When the reaction O-[C3H9Si]* + SiH(NMe2)3 → O-SiH(NMe2)2* + [C3H9Si]NMe2 (SiH(NMe2)3 = tris(dimethylamino)silane) at a full inhibitor layer of (dimethylamino)trimethylsilane (bound by SiMe3(NMe2) + H* → SiC3H9* + C2H7N; 0.7 per nm²) on methylated amorphous SiO2 (a model of SiOCH), with 2.8 Si-CH3 and 1.4 OH per nm² (1.45 nm² cell, gas at 10 Pa) is calculated with transition-state theory on ωB97M-V//r²SCAN+rVV10 (remark: not checked against measurements; from a constrained structure, not a true saddle; one patch of a glass that a learned potential made; the slab may have a lower form; with estimated vibrations), the log10 of the site-normalized net reaction rate in s⁻¹ at 150 °C, with competing channels neglected is -15.5, the log10 of the site-normalized net reaction rate in s⁻¹ at 250 °C, with competing channels neglected is -13.2 and the log10 of the site-normalized net reaction rate in s⁻¹ at 350 °C, with competing channels neglected is -11.6.

We ran transition-state theory on ωB97M-V//r²SCAN+rVV10 on the reaction O-H* + Hf(OiPr)4 → O-Hf(OiPr)3* + iPrOH (Hf(OiPr)4 = tetraisopropoxohafnium) at a full inhibitor layer of aniline (bound by aniline + OH* → C6H6N* + H2O; 4.2 per nm²) on OH-terminated amorphous HfO2 (6.7 OH nm⁻²) (1.19 nm² slab cell, gas phase at 10 Pa) (remark: not checked against measurements; a surface atom is drawn up, over an unknown barrier; an unconfirmed saddle; crowded by its periodic images; one patch of a glass that a learned potential made; with estimated vibrations) and found that its log10 of the site-normalized net reaction rate in s⁻¹ at 150 °C, with competing channels neglected is -12.6, its log10 of the site-normalized net reaction rate in s⁻¹ at 250 °C, with competing channels neglected is -11.2 and its log10 of the site-normalized net reaction rate in s⁻¹ at 350 °C, with competing channels neglected is -10.2.

When the reaction MoOCl4 → MoCl4* + O* (in which further bonds part too) on TiN(111), with a full layer of F in the places of the next N (0.93 nm² cell, gas at 10 Pa) is calculated with transition-state theory on optB88-vdW//r²SCAN+rVV10 (remark: r2SCAN+rVV10 missed its lab check on sticking probabilities; a structure isn't fully relaxed; includes a rearrangement of the surface; its electronic state is in doubt; other bonds change too; the path was followed in a higher electronic state; the saddle may be that of another motion), the log10 of the site-normalized net reaction rate in s⁻¹ at 150 °C, with competing channels neglected is 4.0, the log10 of the site-normalized net reaction rate in s⁻¹ at 250 °C, with competing channels neglected is 3.2, the log10 of the site-normalized net reaction rate in s⁻¹ at 350 °C, with competing channels neglected is 2.5 and the log10 of the site-normalized net reaction rate in s⁻¹ at 450 °C, with competing channels neglected is 1.2.

We ran transition-state theory on optB88-vdW//r²SCAN+rVV10 on the reaction Mo(NMe2)4 → C8H23MoN4* + H* (by C-H scission; Mo(NMe2)4 = tetrakis(dimethylamido)molybdenum) at a full inhibitor layer of aniline (bound by aniline → C6H6N* + ½ H2; 2.7 per nm²) on bare W(110) (1.48 nm² cell, gas at 10 Pa) (remark: not checked against measurements; assumes that the H is carried off; the inhibitors move aside, over an unknown barrier; with estimated vibrations) and found that its log10 of the site-normalized net reaction rate in s⁻¹ at 150 °C, with competing channels neglected is -6.7, its log10 of the site-normalized net reaction rate in s⁻¹ at 250 °C, with competing channels neglected is -6.6 and its log10 of the site-normalized net reaction rate in s⁻¹ at 350 °C, with competing channels neglected is -6.5.

When the reaction Ru(tmm)(CO)3 → Ru(tmm)(CO)2* + CO* (Ru(tmm)(CO)3 = tricarbonyl(trimethylenemethane)ruthenium) at a full inhibitor layer of phenylphosphonic acid (bound by PhPO3H2 → PC6H6O3* + ½ H2; 1.9 per nm²), less one molecule per cell, on clean Ru(0001) surface (1.57 nm² slab cell, gas phase at 10 Pa) is calculated with transition-state theory on r²SCAN+rVV10 (remark: not checked against measurements; from a constrained structure, not a true saddle; no saddle was found; the product can fall back, so it assumes a further step that takes 1 s; with estimated vibrations), the log10 of the site-normalized net reaction rate in s⁻¹ at 150 °C, with competing channels neglected is 1.3, the log10 of the site-normalized net reaction rate in s⁻¹ at 250 °C, with competing channels neglected is 1.0 and the log10 of the site-normalized net reaction rate in s⁻¹ at 350 °C, with competing channels neglected is 0.9.

When the reaction N-H* + Ru(tmm)(CO)3 → N-Ru(CO)3(tmm·H)* (Ru(tmm)(CO)3 = tricarbonyl(trimethylenemethane)ruthenium) on β-Si3N4(0001) with 6.0 Si-H and 6.0 NH per nm² (1.50 nm² cell, gas at 10 Pa) is calculated with transition-state theory on rev-vdW-DF2//r²SCAN+rVV10 (remark: this method missed its lab check on sticking probabilities; with estimated vibrations), the log10 of the site-normalized net reaction rate in s⁻¹ at 150 °C, with competing channels neglected is -31.0, the log10 of the site-normalized net reaction rate in s⁻¹ at 250 °C, with competing channels neglected is -25.4, the log10 of the site-normalized net reaction rate in s⁻¹ at 350 °C, with competing channels neglected is -21.6 and the log10 of the site-normalized net reaction rate in s⁻¹ at 450 °C, with competing channels neglected is -18.8.